Simulation summary

## CHC* on Ir(100), slab area 1.19 × 10⁻¹⁴ cm² per cell
optB88-vdW//rev-vdW-DF2 results
E_f per adsorbate at 0.8 nm⁻² (average, referenced to CH4(g) and H2(g)): 1.74 eV
E_f per adsorbate at 3.4 nm⁻² (average, referenced to CH4(g) and H2(g)): 1.76 eV
E_f per adsorbate at 5.0 nm⁻² (average, referenced to CH4(g) and H2(g)): 1.89 eV
E_f per adsorbate at 6.7 nm⁻² (average, referenced to CH4(g) and H2(g)): 2.08 eV
E_f per adsorbate at 7.6 nm⁻² (average, referenced to CH4(g) and H2(g)): 2.36 eV
E_f per adsorbate at 8.4 nm⁻² (average, referenced to CH4(g) and H2(g)): 2.64 eV

## Ni2Al3(10-11) (Al termination) with an adlayer of pentane-2,4-dionate, 1.93 nm² cell, acac: acetylacetonate
RPBE//rev-vdW-DF2 results
remark: not checked against measurements
average formation energy per adsorbate at a coverage of 0.5 nm⁻², relative to gas-phase CH4, H2O and H2: 4.36 eV
average formation energy per adsorbate at a coverage of 1.0 nm⁻², relative to gas-phase CH4, H2O and H2: 4.34 eV
average formation energy per adsorbate at a coverage of 1.6 nm⁻², relative to gas-phase CH4, H2O and H2: 4.39 eV
average formation energy per adsorbate at a coverage of 2.1 nm⁻², relative to gas-phase CH4, H2O and H2: 4.41 eV
average formation energy per adsorbate at a coverage of 2.6 nm⁻², relative to gas-phase CH4, H2O and H2: 4.72 eV
average formation energy per adsorbate at a coverage of 3.1 nm⁻², relative to gas-phase CH4, H2O and H2: 4.92 eV

## an adlayer of atomic Cl on Al/Cu-terminated η2-CuAl(001) (axes b < c < a), 1.23 nm² cell
optB88-vdW//rev-vdW-DF2 results
remark: not checked against measurements
average formation energy per adsorbate at a coverage of 0.8 nm⁻², relative to gas-phase Cl2: -2.73 eV
average formation energy per adsorbate at a coverage of 4.1 nm⁻², relative to gas-phase Cl2: -2.60 eV
average formation energy per adsorbate at a coverage of 5.7 nm⁻², relative to gas-phase Cl2: -2.46 eV

## (0001) facet of Ti5Si3, Si/Ti-terminated, with adsorbed SiCl, slab area 1.44 × 10⁻¹⁴ cm² per cell
rev-vdW-DF2 results
remark: not checked against measurements; at best metastable in rev-vdW-DF2; lies above a mixture of thinner and denser layers in rev-vdW-DF2; the program warned about an electronic state
average formation energy per adsorbate at a coverage of 6.3 nm⁻², relative to gas-phase SiH4, HCl and H2: -1.49 eV

## NH adlayer on Al-terminated D0₂₃ ZrAl3(110), slab area 1.47 × 10⁻¹⁴ cm² per cell
rev-vdW-DF2 results
remark: not checked against measurements
E_f per adsorbate at 0.7 nm⁻² (average, referenced to NH3(g) and H2(g)): -1.07 eV
E_f per adsorbate at 2.0 nm⁻² (average, referenced to NH3(g) and H2(g)): -1.06 eV
E_f per adsorbate at 4.1 nm⁻² (average, referenced to NH3(g) and H2(g)): -1.02 eV
E_f per adsorbate at 6.1 nm⁻² (average, referenced to NH3(g) and H2(g)): -0.98 eV
E_f per adsorbate at 8.2 nm⁻² (average, referenced to NH3(g) and H2(g)): -0.95 eV
E_f per adsorbate at 10.2 nm⁻² (average, referenced to NH3(g) and H2(g)): -0.91 eV

## adlayer of dmap on Al-terminated NiAl(100), 1.0 nm² cell, dmap: 1-dimethylamino-2-propoxide
r2SCAN+rVV10//rev-vdW-DF2 results
remark: not checked against measurements
adlayer energy of formation normalised per adsorbate, 1.0 adsorbates per nm², reference gases CH4, H2O, NH3 and H2: 2.21 eV
adlayer energy of formation normalised per adsorbate, 2.0 adsorbates per nm², reference gases CH4, H2O, NH3 and H2: 2.41 eV
adlayer energy of formation normalised per adsorbate, 3.0 adsorbates per nm², reference gases CH4, H2O, NH3 and H2: 2.80 eV
adlayer energy of formation normalised per adsorbate, 4.0 adsorbates per nm², reference gases CH4, H2O, NH3 and H2: 3.05 eV